Task: estimate the HSE06 result for stannite CuZn2InS4 (+2.4% uniaxial strain along [110]).
Answer: V/N 20.9 Å3/atom